Calculations on FeNi4Ge3 (iron nickel germanide) [P4/mmm] with PET-OMat-S (machine-learned potential) yield an elastic stiffness constant C11 of 136.8 GPa, an elastic stiffness constant C12 of 144.3 GPa, an elastic stiffness constant C13 of 120.2 GPa, an elastic stiffness constant C33 of 173.6 GPa and an elastic stiffness constant C44 of 11.99 GPa.

Calculations on MnSi2 [Fm-3m] with MACE-MPA-0 (machine-learned potential) yield an elastic stiffness constant C11 of 13.34 GPa, an elastic stiffness constant C12 of 126.4 GPa and an elastic stiffness constant C44 of -41.82 GPa.

With DFT-PBEsol, we obtain for RbLiO [F-43m] (remark: doubtful: the cell is unstable against strain in DFT) an elastic stiffness constant C11 of 72.33 GPa, an elastic stiffness constant C12 of 19.78 GPa and an elastic stiffness constant C44 of -301.4 GPa.

With DFT-PBEsol, we obtain for NaKSeS [P3m1] (remark: doubtful: the cell is unstable against strain in DFT) an elastic stiffness constant C11 of 36.02 GPa, an elastic stiffness constant C12 of 31.00 GPa, an elastic stiffness constant C13 of -0.76 GPa, an elastic stiffness constant C33 of 57.81 GPa and an elastic stiffness constant C44 of -100.8 GPa.

Calculations on intermetallic Mo2RhAl [P4/mmm] with PET-OMAD-S (machine-learned potential) (remark: doubtful: the cell is unstable against strain in DFT) yield an elastic stiffness constant C11 of 214.4 GPa, an elastic stiffness constant C12 of 298.0 GPa, an elastic stiffness constant C13 of 163.2 GPa, an elastic stiffness constant C33 of 292.4 GPa and an elastic stiffness constant C44 of 108.7 GPa.

With MACE-MPA-0 (machine-learned potential), we obtain for intermetallic NbMo2Cu [P4/mmm] an elastic stiffness constant C11 of 235.2 GPa, an elastic stiffness constant C12 of 247.3 GPa, an elastic stiffness constant C13 of 195.3 GPa, an elastic stiffness constant C33 of 212.2 GPa and an elastic stiffness constant C44 of 55.40 GPa.

Calculations on Na2PtO2 (sodium platinum oxide) [P-3m1] with DFT-PBEsol (remark: doubtful: the cell is unstable against strain in DFT) yield an elastic stiffness constant C11 of 45.49 GPa, an elastic stiffness constant C12 of 97.37 GPa, an elastic stiffness constant C13 of 11.87 GPa, an elastic stiffness constant C33 of 37.38 GPa and an elastic stiffness constant C44 of 3.25 GPa.

Calculations on Cu2AlSi (copper aluminum silicide) [Fm-3m] with SevenNet-l3i5 (machine-learned potential) (remark: doubtful: the cell is unstable against strain in DFT) yield an elastic stiffness constant C11 of 105.0 GPa, an elastic stiffness constant C12 of 129.9 GPa and an elastic stiffness constant C44 of 17.64 GPa.

With SevenNet-0 (machine-learned potential), we obtain for Sc4HfTiCo6 [I4/mmm] an elastic stiffness constant C11 of 164.4 GPa, an elastic stiffness constant C12 of 100.3 GPa, an elastic stiffness constant C13 of 102.5 GPa, an elastic stiffness constant C33 of 161.2 GPa and an elastic stiffness constant C44 of -0.40 GPa.

With DFT-PBEsol, we obtain for intermetallic InAu2Al [P4/mmm] (remark: doubtful: the cell is unstable against strain in DFT) an elastic stiffness constant C11 of 129.0 GPa, an elastic stiffness constant C12 of 80.85 GPa, an elastic stiffness constant C13 of 103.0 GPa, an elastic stiffness constant C33 of 124.0 GPa and an elastic stiffness constant C44 of -20.21 GPa.

Calculations on intermetallic Mg3PtZn2 [P4/mmm] with MACE-MPA-0 (machine-learned potential) yield an elastic stiffness constant C11 of 59.07 GPa, an elastic stiffness constant C12 of 64.14 GPa, an elastic stiffness constant C13 of 50.92 GPa, an elastic stiffness constant C33 of 73.43 GPa and an elastic stiffness constant C44 of 45.88 GPa.

Calculations on intermetallic Ta2WAl [Fm-3m] with PET-OMAD-S (machine-learned potential) yield an elastic stiffness constant C11 of 192.3 GPa, an elastic stiffness constant C12 of 198.0 GPa and an elastic stiffness constant C44 of 97.33 GPa.